Calculations on the polar dissociation of an isolated SnH3(OH) molecule to SnH3⁺ and OH⁻ by electron impact with B2GP-PLYP-D3(BJ)//ωB97X-D3(BJ) (remark: not checked against measurements) yield a thermochemical threshold energy at 0 K of 9.66 eV. With ωB97M-V//ωB97X-D3(BJ), we obtain for the gas-phase dissociative ionization e⁻ + CF3CH=CF2 → CF2=CH⁺ + CF3 + 2 e⁻ (parent molecule: 1,1,3,3,3-pentafluoropropene) (remark: a ground state's spin is unsure) a thermochemical threshold energy at 0 K of 14.95 eV. Calculations on dissociative electron ionisation of an isolated RuO2(OH)2 molecule into RuO(OH)2⁺, atomic oxygen and 2 outgoing electrons with B2GP-PLYP-D3(BJ)//ωB97X-D3(BJ) (remark: not checked against measurements; spin-contaminated) yield a thermochemical threshold energy at 0 K of 13.99 eV. Calculations on the gas-phase dissociative ionization e⁻ + MoMeCl5 → MoCl5⁺ + CH3 + 2 e⁻ with B2GP-PLYP-D3(BJ)//ωB97X-D3(BJ) (remark: not checked against measurements) yield a thermochemical threshold energy at 0 K of 9.49 eV.